First-principles data

r2SCAN+rVV10 shifted to the HSE06 gap predicts that Th(C2O4)2·4H2O [No. 15] has a refractive index at long wavelengths of 1.62, an electronic permittivity of 2.64, a refractive index at 589 nm of 1.64, a birefringence at long wavelengths of 0.090, a birefringence at 589 nm of 0.098 and a Abbe number of 49. r2SCAN shifted to the HSE06 gap gives Sr6CdSn(BO3)6 [No. 148] a refractive index at long wavelengths of 1.73, an electronic permittivity of 2.98, a refractive index at 589 nm of 1.74, a birefringence at long wavelengths of 0.005, a birefringence at 589 nm of 0.006 and a Abbe number of 61.